Simulation summary

Crystal	Functional	Calculated smallest direct gap [eV]
thortveitite-type Y₂Si₂O₇	r2SCAN	5.454